Computed values

Crystal; Space group; Functional; Calculated band-gap energy [eV]
Ag7Al; I4/mmm; r2SCAN; 0.00